Computed values

ωB97X-D3(BJ) run on gaseous SbH2(NMe2)⁻, doublet, anion of: (dimethylamido)dihydridoantimony (remark: the ion is at best metastable) finished: Hirshfeld charge of the antimony atom = -0.21 e, lowest net charge from Hirshfeld population analysis on any single-atom H ligand of the central Sb = -0.18 e, highest Hirshfeld atomic charge of a terminal hydrogen bound to the central antimony = -0.10 e, Hirshfeld charge on the NMe2 ligand = -0.50 e, Hirshfeld ρ_s(Sb) = 0.62, lowest spin population from Hirshfeld analysis for a terminal hydrogen attached to the antimony centre = 0.01
ωB97X-D3(BJ) run on gaseous SbH2(OiPr)⁺, doublet, cation of: dihydrido(isopropoxo)antimony (remark: the ion is at best metastable) finished: Hirshfeld charge of the antimony atom = 0.75 e, Hirshfeld atomic charge of each terminal H bound to the Sb centre = 0.05 e, sum of Hirshfeld atomic charges over the isopropoxido ligand = 0.16 e, Hirshfeld ρ_s(Sb) = 0.55, Hirshfeld spin on each terminal H bound directly to the central Sb = 0.07, Hirshfeld spin population on the isopropoxide ligand = 0.30
ωB97X-D3(BJ) run on gaseous Sb(OEt)2⁻, singlet, anion of: diethoxoantimony finished: Hirshfeld charge of the antimony atom = -0.18 e, least positive Hirshfeld charge on one ethoxo ligand = -0.42 e, most positive Hirshfeld charge on one ethoxo ligand = -0.40 e
ωB97X-D3(BJ) run on gaseous SbH2(iPr)⁺, doublet, cation of: dihydrido(isopropyl)antimony finished: Hirshfeld charge of the antimony atom = 0.65 e, Hirshfeld atomic charge of each terminal H bound to the Sb centre = 0.03 e, Hirshfeld charge on the isopropyl group = 0.30 e, Hirshfeld ρ_s(Sb) = 0.72, Hirshfeld spin on each terminal H bound directly to the central Sb = 0.04, Hirshfeld spin population on the isopropyl ligand = 0.21
ωB97X-D3(BJ) run on gaseous SbO(OH)⁻, doublet, anion of: hydroxooxoantimony finished: Hirshfeld charge of the antimony atom = -0.05 e, Hirshfeld charge on the terminal O atom bonded to the central Sb = -0.61 e, hydroxo ligand Hirshfeld charge q(OH) = -0.33 e, Hirshfeld ρ_s(Sb) = 0.74, Hirshfeld spin population of the monatomic O ligand on the central Sb = 0.21, spin population (Hirshfeld) of the hydroxido ligand = 0.05
ωB97X-D3(BJ) run on gaseous SbCl3(NH3)⁺, doublet, cation of: amminetrichloroantimony finished: Hirshfeld charge of the antimony atom = 0.68 e, Hirshfeld (stockholder) charge of each Cl atom = -0.04 e, Hirshfeld charge on the NH3 ligand = 0.44 e, Hirshfeld ρ_s(Sb) = 0.34, Hirshfeld spin on each Cl = 0.23, Hirshfeld spin population on the NH3 ligand = -0.01
ωB97X-D3(BJ) run on gaseous SbH2, name: antimony dihydride finished: Hirshfeld charge of the antimony atom = 0.12 e, Hirshfeld (stockholder) charge of each H atom = -0.06 e, Hirshfeld ρ_s(Sb) = 0.96, Hirshfeld spin on each H = 0.02
ωB97X-D3(BJ) run on gaseous SbH2Cl⁻, doublet, anion of: chlorodihydridoantimony finished: Hirshfeld charge of the antimony atom = -0.17 e, Hirshfeld (stockholder) charge of each H atom = -0.09 e, Hirshfeld charge of the chlorine atom = -0.65 e, Hirshfeld ρ_s(Sb) = 0.78, Hirshfeld spin on each H = 0.02, Hirshfeld ρ_s(Cl) = 0.19
ωB97X-D3(BJ) run on gaseous SbH2I⁺, doublet, cation of: dihydridoiodoantimony finished: Hirshfeld charge of the antimony atom = 0.62 e, Hirshfeld (stockholder) charge of each H atom = 0.05 e, Hirshfeld charge of the iodine atom = 0.28 e, Hirshfeld ρ_s(Sb) = 0.58, Hirshfeld spin on each H = 0.06, Hirshfeld ρ_s(I) = 0.29
ωB97X-D3(BJ) run on gaseous SbH2Et⁻, doublet, anion of: ethyldihydridoantimony (remark: the ion is at best metastable) finished: Hirshfeld charge of the antimony atom = -0.32 e, lowest net charge from Hirshfeld population analysis on any single-atom H ligand of the central Sb = -0.18 e, highest Hirshfeld atomic charge of a terminal hydrogen bound to the central antimony = -0.12 e, Hirshfeld charge of the ethyl ligand = -0.38 e, Hirshfeld ρ_s(Sb) = 0.55, lowest spin population from Hirshfeld analysis for a terminal hydrogen attached to the antimony centre = 0.03
ωB97X-D3(BJ) run on gaseous Sb(CF3)2, name: bis(trifluoromethyl)antimony finished: Hirshfeld charge of the antimony atom = 0.30 e, Hirshfeld charge on each trifluoromethyl ligand = -0.15 e, Hirshfeld ρ_s(Sb) = 0.91, Hirshfeld spin population on each trifluoromethyl ligand = 0.05
ωB97X-D3(BJ) run on gaseous SbCl2Br, name: bromodichloroantimony finished: Hirshfeld charge of the antimony atom = 0.47 e, Hirshfeld (stockholder) charge of each Cl atom = -0.17 e, Hirshfeld charge of the bromine atom = -0.14 e
ωB97X-D3(BJ) run on gaseous SbHBr, name: bromohydridoantimony finished: Hirshfeld charge of the antimony atom = 0.22 e, Hirshfeld charge of the hydrogen atom = -0.06 e, Hirshfeld charge of the bromine atom = -0.17 e, Hirshfeld ρ_s(Sb) = 0.89, Hirshfeld ρ_s(H) = 0.02, Hirshfeld ρ_s(Br) = 0.09
ωB97X-D3(BJ) run on gaseous SbH2Et, name: ethyldihydridoantimony finished: Hirshfeld charge of the antimony atom = 0.20 e, Hirshfeld atomic charge of each terminal H bound to the Sb centre = -0.06 e, Hirshfeld charge of the ethyl ligand = -0.08 e
ωB97X-D3(BJ) run on gaseous SbI⁻, doublet, anion of: antimony monoiodide finished: Hirshfeld charge of the antimony atom = -0.60 e, Hirshfeld charge of the iodine atom = -0.40 e, Hirshfeld ρ_s(Sb) = 0.93, Hirshfeld ρ_s(I) = 0.07
ωB97X-D3(BJ) run on gaseous SbO(OH), name: hydroxooxoantimony finished: Hirshfeld charge of the antimony atom = 0.63 e, Hirshfeld charge on the terminal O atom bonded to the central Sb = -0.46 e, hydroxo ligand Hirshfeld charge q(OH) = -0.18 e
ωB97X-D3(BJ) run on gaseous SbFCl2⁺, doublet, cation of: dichlorofluoroantimony finished: Hirshfeld charge of the antimony atom = 0.91 e, Hirshfeld charge of the fluorine atom = -0.14 e, Hirshfeld (stockholder) charge of each Cl atom = 0.11 e, Hirshfeld ρ_s(Sb) = 0.47, Hirshfeld ρ_s(F) = 0.09, Hirshfeld spin on each Cl = 0.22
ωB97X-D3(BJ) run on gaseous SbOBr⁻, doublet, anion of: bromooxoantimony finished: Hirshfeld charge of the antimony atom = -0.01 e, Hirshfeld charge of the oxygen atom = -0.56 e, Hirshfeld charge of the bromine atom = -0.43 e, Hirshfeld ρ_s(Sb) = 0.71, Hirshfeld ρ_s(O) = 0.24, Hirshfeld ρ_s(Br) = 0.04
ωB97X-D3(BJ) run on gaseous Sb(vinyl)Cl2⁻, doublet, anion of: dichloro(vinyl)antimony finished: Hirshfeld charge of the antimony atom = 0.17 e, total Hirshfeld charge on the vinyl (C2H3) moiety = -0.26 e, least positive Hirshfeld partial charge among the chlorine atoms = -0.47 e, highest Hirshfeld charge on any Cl atom = -0.43 e, Hirshfeld ρ_s(Sb) = 0.79, sum of Hirshfeld atomic spin populations over the vinyl ligand = 0.11
ωB97X-D3(BJ) run on gaseous SbH2I, name: dihydridoiodoantimony finished: Hirshfeld charge of the antimony atom = 0.23 e, Hirshfeld (stockholder) charge of each H atom = -0.05 e, Hirshfeld charge of the iodine atom = -0.14 e
ωB97X-D3(BJ) run on gaseous Sb(OH)3, name: trihydroxoantimony finished: Hirshfeld charge of the antimony atom = 0.61 e, least positive Hirshfeld partial charge on a hydroxide ligand = -0.21 e, highest charge on one hydroxyl ligand from Hirshfeld population analysis = -0.20 e
ωB97X-D3(BJ) run on gaseous SbH2Ph⁺, doublet, cation of: dihydrido(phenyl)antimony finished: Hirshfeld charge of the antimony atom = 0.63 e, Hirshfeld atomic charge of each terminal H bound to the Sb centre = 0.04 e, Hirshfeld charge on the phenyl ligand = 0.29 e, Hirshfeld ρ_s(Sb) = 0.64, Hirshfeld spin on each terminal H bound directly to the central Sb = 0.05, Hirshfeld spin population on the phenyl ligand = 0.26
ωB97X-D3(BJ) run on gaseous SbCl3(PH3)⁻, doublet, in loosely held pieces, anion of: trichloro(phosphine)antimony finished: Hirshfeld charge of the antimony atom = 0.23 e, least positive Hirshfeld partial charge among the chlorine atoms = -0.46 e, highest Hirshfeld charge on any Cl atom = -0.26 e, Hirshfeld ρ_s(Sb) = 0.81, lowest Hirshfeld spin population on a single Cl atom = 0.05, highest Hirshfeld-partitioned spin population at a single Cl center = 0.07
ωB97X-D3(BJ) run on gaseous SbMe2⁻, singlet, anion of: dimethylantimony finished: Hirshfeld charge of the antimony atom = -0.46 e, net charge on each methyl ligand from Hirshfeld population analysis = -0.27 e
ωB97X-D3(BJ) run on gaseous SbH2(SH), name: dihydrido(sulfanyl)antimony finished: Hirshfeld charge of the antimony atom = 0.23 e, Hirshfeld atomic charge of each terminal H bound to the Sb centre = -0.05 e, sum of Hirshfeld atomic charges over the SH fragment = -0.12 e
ωB97X-D3(BJ) run on gaseous SbH2(tBu)⁻, doublet, anion of: (tert-butyl)dihydridoantimony (remark: the ion is at best metastable) finished: Hirshfeld charge of the antimony atom = -0.28 e, lowest net charge from Hirshfeld population analysis on any single-atom H ligand of the central Sb = -0.17 e, highest Hirshfeld atomic charge of a terminal hydrogen bound to the central antimony = -0.11 e, Hirshfeld charge on the tert-butyl group = -0.44 e, Hirshfeld ρ_s(Sb) = 0.52, lowest spin population from Hirshfeld analysis for a terminal hydrogen attached to the antimony centre = 0.02
ωB97X-D3(BJ) run on gaseous SbH2(OMe)⁺, doublet, cation of: dihydrido(methoxo)antimony finished: Hirshfeld charge of the antimony atom = 0.81 e, Hirshfeld atomic charge of each terminal H bound to the Sb centre = 0.05 e, Hirshfeld charge of the OMe group = 0.08 e, Hirshfeld ρ_s(Sb) = 0.57, Hirshfeld spin on each terminal H bound directly to the central Sb = 0.09, Hirshfeld spin population on the methoxy ligand = 0.27
ωB97X-D3(BJ) run on gaseous SbH(NHMe)2⁻, doublet, anion of: hydridobis(methylamido)antimony (remark: the ion is at best metastable) finished: Hirshfeld charge of the antimony atom = -0.06 e, Hirshfeld charge on the terminal H atom bonded to the central Sb = -0.09 e, Hirshfeld charge on each methylamido ligand = -0.42 e, Hirshfeld ρ_s(Sb) = 0.62, Hirshfeld spin population of the monatomic H ligand on the central Sb = 0.01, Hirshfeld spin population on each methylamido ligand = 0.18
ωB97X-D3(BJ) run on gaseous SbOBr3⁻, doublet, anion of: tribromooxoantimony finished: Hirshfeld charge of the antimony atom = 0.42 e, Hirshfeld charge of the oxygen atom = -0.51 e, least positive Hirshfeld partial charge among the bromine atoms = -0.32 e, highest Hirshfeld charge on any Br atom = -0.27 e, Hirshfeld ρ_s(Sb) = 0.25, Hirshfeld ρ_s(O) = 0.12
ωB97X-D3(BJ) run on gaseous Sb(SiMe3)2⁻, singlet, anion of: bis(trimethylsilyl)antimony finished: Hirshfeld charge of the antimony atom = -0.47 e, Hirshfeld charge on each trimethylsilyl ligand = -0.27 e
ωB97X-D3(BJ) run on gaseous SbMe2(NCO)⁺, doublet, cation of: (isocyanato)dimethylantimony finished: Hirshfeld charge of the antimony atom = 0.78 e, net charge on each methyl ligand from Hirshfeld population analysis = 0.14 e, Hirshfeld charge on the isocyanato ligand = -0.06 e, Hirshfeld ρ_s(Sb) = 0.59, Hirshfeld N_α − N_β for each methyl ligand = 0.12, Hirshfeld spin population on the isocyanato ligand = 0.15
ωB97X-D3(BJ) run on gaseous SbFBr2⁺, doublet, cation of: dibromofluoroantimony finished: Hirshfeld charge of the antimony atom = 0.80 e, Hirshfeld charge of the fluorine atom = -0.19 e, Hirshfeld (stockholder) charge of each Br atom = 0.20 e, Hirshfeld ρ_s(Sb) = 0.00, Hirshfeld ρ_s(F) = 0.00, Hirshfeld spin on each Br = 0.50